First-principles data

Within GGA-PBEsol, neutral antisite Cl on the N sublattice in trigonal Li6NCl3 [P-3m1, trigonal] (40-atom cell) (remark: doubtful: the moment doesn't fit the electron count, so bands are partly filled on this k-mesh) is found to have a computed largest gap near EF of 2.156 eV and a computed energy gap between occupied and unoccupied states of 0.000 eV.
Within r²SCAN+D3(BJ), Te incorporated on the I sublattice in triclinic NbSe2IBr [P-1, triclinic] (1 in 6) is found to have a substitution energy of 1.46 eV.
Within HSE, neutral antisite Bi on the In sublattice (next to 4 Ag, 3 Bi and 8 In) in orthorhombic Ag2In3Bi [Fmm2, orthorhombic] (36-atom cell, from the pure elements) (remark: doubtful: it includes the strain energy of another functional's geometry) is found to have a ΔEf of 0.35 eV.
Mn incorporated on the Mo sublattice in A15 Mo3Pt [Pm-3n, cubic] (1 in 24) was studied in HSE (remark: doubtful), where its substitution energy equals 0.00 eV.
A neutral N interstitial in LaRuPd2Al4 [R-3m] (32-atom cell, from the pure elements) was studied in r²SCAN+SOC (remark: doubtful: it includes the strain energy of another functional's geometry), where its ΔEf equals -1.57 eV.
The (110) surface plane of orthorhombic NbRh [Pmma, orthorhombic] (7.8 Å film) was studied in r²SCAN+rVV10, where its density of states within about 0.2 eV of the Fermi energy equals 0.785 states/eV per atom.
Within WC, F incorporated on the O sublattice (site 1 of 3) in monoclinic MnZn2O3 [Cc, monoclinic] (1 in 18) (remark: doubtful) is found to have a total magnetization of the cell of 0.025 μ_B and a largest atomic spin magnetic moment of 4.367 μ_B.
The (100) surface plane of tetragonal LaNiCuAl2 [P4/nmm, tetragonal] (4.2 Å film) was studied in rMS-RPBEl (remark: doubtful), where its density of states within about 0.2 eV of the Fermi energy equals 0.823 states/eV per atom.